{"formula": "Mg3STe2", "sg": "No. 164", "case": "biaxially strained by -1% in the (10-10) plane", "xc": "LDA+SOC", "cell volume per atom [A^3/atom]": 22}